A top Al atom (originally bonded to 3 O) carrying 3 Cl and 2 py (the surface has 3 H on its O atoms; py = pyridine) on a-Al$_{2}$O$_{3}$ surface, no adsorbates (1.11 nm² supercell) was studied in r2SCAN+rVV10 (remark: a state may be metastable; crowded by its periodic images; one patch of a glass that a learned potential made), where its Bader charge of the Al atom equals 2.53 e, its total Bader charge of the ligands equals -2.50 e, its outward displacement of the Al atom equals 2.21 Å, its length of the Al atom's shortest bond to the surface equals 1.89 Å and its number of the Al atom's remaining bonds to the surface equals 1.
The reaction N-H* + Ru(EtCp)(NC4H4) → N-Ru(EtCp)* + pyrrole (Ru(EtCp)(NC4H4) = (ethylcyclopentadienyl)(pyrrolyl)ruthenium) on AlN(0001), with NH2 on three in four of the top Al atoms and NH3 on the rest (1.00 nm² cell) was studied in r2SCAN+rVV10 (remark: not checked against measurements; other bonds change too; the polar slab has an unscreened field), where its reaction energy (from the separated reactants to the adsorbed products) equals 0.82 eV, its reaction energy (from the separated reactants to the separated products) equals 1.40 eV and its desorption energy of the gaseous product equals 0.58 eV.